First-principles data

[r2SCAN meta-GGA] LuIn2 (Cmmm), (010) surface (remark: on (010), next to Lu): dissociative chemisorption energy of H2O with fragments on neighbouring sites at the r²SCAN level = -1.57 eV
[r2SCAN meta-GGA] yttrium tantalum germanide Y2Ta3Ge4 (P2_1/c), (1 0 0) surface plane (remark: on (100), next to Ta and Y): dissociative chemisorption energy of H2O with fragments on neighbouring sites at the r²SCAN level = -2.60 eV
[r2SCAN meta-GGA] Mg2Ru5B4 (Pbam), (100) surface (remark: on (100), O next to Mg, H to Ru): dissociative chemisorption energy of H2O with fragments on neighbouring sites at the r²SCAN level = -1.86 eV
[r2SCAN meta-GGA] LaNi4Pt intermetallic (F-43m), (1 0 0) surface plane (remark: on (100), O next to La, H to Ni and Pt): dissociative chemisorption energy of H2O with fragments on neighbouring sites at the r²SCAN level = -1.97 eV
[r2SCAN meta-GGA] ordered Hf0.5Ti2.5C2(1 0 0) surface (C2/m) (remark: on (100), next to Ti): dissociative chemisorption energy of H2O with fragments on neighbouring sites at the r²SCAN level = -3.24 eV
[r2SCAN meta-GGA] TiW3 (Immm), (001) surface (remark: on the TiW side of (001), next to Ti and W): dissociative chemisorption energy of H2O with fragments on neighbouring sites at the r²SCAN level = -3.42 eV
[r2SCAN meta-GGA] titanium vanadium carbide Ti5VC4 (C2/m), (1 0 0) surface plane (remark: on (100), O next to Ti, H to C): dissociative chemisorption energy of H2O with fragments on neighbouring sites at the r²SCAN level = -1.95 eV
[r2SCAN meta-GGA] niobium carbide Nb5C2 (C2/c), (0 0 1) surface plane (remark: on (001), O next to Nb, H to C): dissociative chemisorption energy of H2O with fragments on neighbouring sites at the r²SCAN level = -1.99 eV